Simulation summary

isolated neutral Ga–Se atom pair, lowest electronic state found, relative to the separate atoms
functional: scalar-relativistic CCSD(T)
remark: not checked against measurements
potential energy of interaction with the atoms 1.8 Å apart: -1.015 eV
potential energy of interaction with the atoms 2 Å apart: -2.796 eV

an isolated pair of neutral Ag atoms, lowest electronic state found, relative to the separate atoms
functional: scalar-relativistic r2SCAN
remark: not checked against measurements
potential energy of interaction with the atoms 0.8 Å apart: 602.2 eV
potential energy of interaction with the atoms 0.9 Å apart: 373.8 eV
potential energy of interaction with the atoms 1 Å apart: 240.9 eV
potential energy of interaction with the atoms 1.1 Å apart: 157.1 eV
potential energy of interaction with the atoms 1.2 Å apart: 102.9 eV
potential energy of interaction with the atoms 1.3 Å apart: 67.20 eV

an isolated pair of neutral F and Tc atoms, lowest electronic state found, relative to the separate atoms
functional: scalar-relativistic LDA
remark: not checked against measurements
potential energy of interaction with the atoms 1.1 Å apart: 22.93 eV
potential energy of interaction with the atoms 1.2 Å apart: 11.46 eV
potential energy of interaction with the atoms 1.3 Å apart: 4.516 eV
potential energy of interaction with the atoms 1.4 Å apart: -0.059 eV
potential energy of interaction with the atoms 1.5 Å apart: -3.072 eV
potential energy of interaction with the atoms 1.6 Å apart: -4.716 eV

isolated neutral As–Te atom pair, lowest electronic state found, relative to the separate atoms
functional: scalar-relativistic ωB97M-V
remark: not checked against measurements
potential energy of interaction with the atoms 0.3 Å apart: 10208.7 eV
potential energy of interaction with the atoms 0.35 Å apart: 6917.0 eV
potential energy of interaction with the atoms 0.45 Å apart: 3431.5 eV
potential energy of interaction with the atoms 0.5 Å apart: 2476.4 eV
potential energy of interaction with the atoms 0.6 Å apart: 1397.4 eV
potential energy of interaction with the atoms 0.7 Å apart: 839.5 eV

an isolated pair of neutral Fe and La atoms, lowest electronic state found, relative to the separate atoms
functional: scalar-relativistic ωB97M-V
remark: not checked against measurements
potential energy of interaction with the atoms 1.3 Å apart: 26.70 eV
potential energy of interaction with the atoms 1.4 Å apart: 14.67 eV
potential energy of interaction with the atoms 1.5 Å apart: 7.361 eV
potential energy of interaction with the atoms 1.6 Å apart: 3.110 eV
potential energy of interaction with the atoms 1.8 Å apart: -0.231 eV
potential energy of interaction with the atoms 2 Å apart: -1.202 eV

isolated neutral Cr–Cu atom pair, lowest electronic state found, relative to the separate atoms
functional: scalar-relativistic LDA
remark: not checked against measurements
potential energy of interaction with the atoms 0.25 Å apart: 7542.2 eV
potential energy of interaction with the atoms 0.3 Å apart: 4862.8 eV
potential energy of interaction with the atoms 0.35 Å apart: 3312.1 eV
potential energy of interaction with the atoms 0.4 Å apart: 2354.7 eV
potential energy of interaction with the atoms 0.45 Å apart: 1638.8 eV
potential energy of interaction with the atoms 0.5 Å apart: 1144.5 eV

isolated neutral Ar–Ga atom pair, lowest electronic state found, relative to the separate atoms
functional: scalar-relativistic Hartree-Fock
remark: not checked against measurements
potential energy of interaction with the atoms 0.2 Å apart: 10447.3 eV
potential energy of interaction with the atoms 0.25 Å apart: 6429.9 eV
potential energy of interaction with the atoms 0.3 Å apart: 4143.2 eV
potential energy of interaction with the atoms 0.35 Å apart: 2807.5 eV
potential energy of interaction with the atoms 0.4 Å apart: 1992.7 eV
potential energy of interaction with the atoms 0.45 Å apart: 1467.1 eV

isolated neutral Si–Hg atom pair, lowest electronic state found, relative to the separate atoms
functional: scalar-relativistic r2SCAN
remark: not checked against measurements
potential energy of interaction with the atoms 0.25 Å apart: 10425.4 eV
potential energy of interaction with the atoms 0.3 Å apart: 6686.4 eV
potential energy of interaction with the atoms 0.35 Å apart: 4505.3 eV
potential energy of interaction with the atoms 0.4 Å apart: 3141.9 eV
potential energy of interaction with the atoms 0.45 Å apart: 2236.7 eV
potential energy of interaction with the atoms 0.5 Å apart: 1621.8 eV

an isolated pair of neutral Rb and Ir atoms, lowest electronic state found, relative to the separate atoms
functional: scalar-relativistic MP2
remark: not checked against measurements; lacks spin-orbit coupling, which matters here
potential energy of interaction with the atoms 1.1 Å apart: 141.4 eV
potential energy of interaction with the atoms 1.2 Å apart: 88.20 eV
potential energy of interaction with the atoms 1.3 Å apart: 54.90 eV
potential energy of interaction with the atoms 1.4 Å apart: 33.72 eV
potential energy of interaction with the atoms 1.5 Å apart: 20.16 eV
potential energy of interaction with the atoms 1.6 Å apart: 11.54 eV

an isolated pair of neutral Zn and Bi atoms, lowest electronic state found, relative to the separate atoms
functional: scalar-relativistic CCSD(T)
remark: not checked against measurements; lacks spin-orbit coupling, which matters here
potential energy of interaction with the atoms 1.1 Å apart: 132.2 eV
potential energy of interaction with the atoms 1.2 Å apart: 83.95 eV
potential energy of interaction with the atoms 1.3 Å apart: 53.86 eV
potential energy of interaction with the atoms 1.4 Å apart: 34.91 eV
potential energy of interaction with the atoms 1.5 Å apart: 22.76 eV
potential energy of interaction with the atoms 1.6 Å apart: 14.88 eV

an isolated pair of neutral He and Sb atoms, lowest electronic state found, relative to the separate atoms
functional: scalar-relativistic Hartree-Fock
remark: not checked against measurements
potential energy of interaction with the atoms 2.4 Å apart: 0.587 eV
potential energy of interaction with the atoms 2.6 Å apart: 0.344 eV
potential energy of interaction with the atoms 2.8 Å apart: 0.199 eV
potential energy of interaction with the atoms 3 Å apart: 0.115 eV
potential energy of interaction with the atoms 3.25 Å apart: 0.057 eV

isolated neutral O–Mo atom pair, lowest electronic state found, relative to the separate atoms
functional: scalar-relativistic Hartree-Fock
remark: not checked against measurements
potential energy of interaction with the atoms 1 Å apart: 38.03 eV
potential energy of interaction with the atoms 1.1 Å apart: 21.18 eV
potential energy of interaction with the atoms 1.2 Å apart: 11.32 eV
potential energy of interaction with the atoms 1.3 Å apart: 5.542 eV
potential energy of interaction with the atoms 1.4 Å apart: 2.034 eV
potential energy of interaction with the atoms 1.5 Å apart: 0.092 eV

isolated neutral Mg–Hg atom pair, lowest electronic state found, relative to the separate atoms
functional: scalar-relativistic Hartree-Fock
remark: not checked against measurements
potential energy of interaction with the atoms 2 Å apart: 3.811 eV
potential energy of interaction with the atoms 2.2 Å apart: 2.166 eV
potential energy of interaction with the atoms 2.4 Å apart: 1.278 eV
potential energy of interaction with the atoms 2.6 Å apart: 0.792 eV
potential energy of interaction with the atoms 2.8 Å apart: 0.515 eV
potential energy of interaction with the atoms 3 Å apart: 0.339 eV

isolated neutral Rb–Tc atom pair, lowest electronic state found, relative to the separate atoms
functional: scalar-relativistic Hartree-Fock
remark: not checked against measurements; the basis may hold a barely bound electron too tightly
potential energy of interaction with the atoms 0.35 Å apart: 6568.3 eV

isolated neutral Zn–Mo atom pair, lowest electronic state found, relative to the separate atoms
functional: scalar-relativistic LDA
remark: not checked against measurements
potential energy of interaction with the atoms 2.2 Å apart: -0.071 eV
potential energy of interaction with the atoms 2.4 Å apart: -0.596 eV
potential energy of interaction with the atoms 2.6 Å apart: -0.732 eV

isolated neutral Si–W atom pair, lowest electronic state found, relative to the separate atoms
functional: scalar-relativistic CCSD(T)
remark: not checked against measurements; lacks spin-orbit coupling, which matters here
potential energy of interaction with the atoms 0.9 Å apart: 186.6 eV
potential energy of interaction with the atoms 1 Å apart: 118.5 eV
potential energy of interaction with the atoms 1.1 Å apart: 75.15 eV
potential energy of interaction with the atoms 1.3 Å apart: 30.40 eV
potential energy of interaction with the atoms 1.4 Å apart: 18.76 eV
potential energy of interaction with the atoms 1.5 Å apart: 11.11 eV

isolated neutral K–Se atom pair, lowest electronic state found, relative to the separate atoms
functional: scalar-relativistic PBE0
remark: not checked against measurements
potential energy of interaction with the atoms 0.2 Å apart: 11797.9 eV
potential energy of interaction with the atoms 0.25 Å apart: 7202.0 eV
potential energy of interaction with the atoms 0.3 Å apart: 4677.7 eV
potential energy of interaction with the atoms 0.35 Å apart: 3215.5 eV
potential energy of interaction with the atoms 0.4 Å apart: 2315.2 eV
potential energy of interaction with the atoms 0.45 Å apart: 1686.5 eV

isolated neutral H–Mg atom pair, lowest electronic state found, relative to the separate atoms
functional: scalar-relativistic PBE0
remark: not checked against measurements
potential energy of interaction with the atoms 0.6 Å apart: 29.05 eV
potential energy of interaction with the atoms 0.7 Å apart: 19.62 eV
potential energy of interaction with the atoms 0.8 Å apart: 12.98 eV
potential energy of interaction with the atoms 0.9 Å apart: 8.247 eV
potential energy of interaction with the atoms 1 Å apart: 4.902 eV
potential energy of interaction with the atoms 1.1 Å apart: 2.581 eV

an isolated pair of neutral H and Ne atoms, lowest electronic state found, relative to the separate atoms
functional: scalar-relativistic ωB97M-V
remark: not checked against measurements
potential energy of interaction with the atoms 1.2 Å apart: 1.965 eV
potential energy of interaction with the atoms 1.3 Å apart: 1.484 eV
potential energy of interaction with the atoms 1.4 Å apart: 1.118 eV
potential energy of interaction with the atoms 1.5 Å apart: 0.842 eV
potential energy of interaction with the atoms 1.6 Å apart: 0.635 eV
potential energy of interaction with the atoms 1.8 Å apart: 0.363 eV

isolated neutral Rb–Pb atom pair, lowest electronic state found, relative to the separate atoms
functional: scalar-relativistic ωB97M-V
remark: not checked against measurements
potential energy of interaction with the atoms 0.8 Å apart: 705.2 eV
potential energy of interaction with the atoms 0.9 Å apart: 438.2 eV
potential energy of interaction with the atoms 1 Å apart: 279.6 eV

isolated neutral Al–Cr atom pair, lowest electronic state found, relative to the separate atoms
functional: scalar-relativistic MP2
remark: not checked against measurements
potential energy of interaction with the atoms 0.15 Å apart: 10732.2 eV
potential energy of interaction with the atoms 0.2 Å apart: 6126.4 eV
potential energy of interaction with the atoms 0.25 Å apart: 3877.8 eV
potential energy of interaction with the atoms 0.3 Å apart: 2641.2 eV
potential energy of interaction with the atoms 0.35 Å apart: 1792.7 eV
potential energy of interaction with the atoms 0.4 Å apart: 1245.8 eV

an isolated pair of neutral Se and Te atoms, lowest electronic state found, relative to the separate atoms
functional: scalar-relativistic Hartree-Fock
remark: not checked against measurements
potential energy of interaction with the atoms 0.7 Å apart: 881.6 eV
potential energy of interaction with the atoms 0.8 Å apart: 538.3 eV
potential energy of interaction with the atoms 0.9 Å apart: 331.6 eV
potential energy of interaction with the atoms 1 Å apart: 210.6 eV
potential energy of interaction with the atoms 1.1 Å apart: 138.1 eV
potential energy of interaction with the atoms 1.2 Å apart: 92.50 eV

isolated neutral Si–In atom pair, lowest electronic state found, relative to the separate atoms
functional: scalar-relativistic CCSD(T)
remark: not checked against measurements
potential energy of interaction with the atoms 2.2 Å apart: -1.359 eV

free pair of neutral neon atoms, lowest electronic state found, relative to the separate atoms
functional: scalar-relativistic Hartree-Fock
remark: the same calculation in r2SCAN missed its lab check on noble gases' repulsion below 80 eV
potential energy of interaction with the atoms 0.35 Å apart: 733.0 eV
potential energy of interaction with the atoms 0.4 Å apart: 515.7 eV
potential energy of interaction with the atoms 0.45 Å apart: 369.0 eV
potential energy of interaction with the atoms 0.5 Å apart: 269.5 eV
potential energy of interaction with the atoms 0.6 Å apart: 153.0 eV
potential energy of interaction with the atoms 0.7 Å apart: 95.31 eV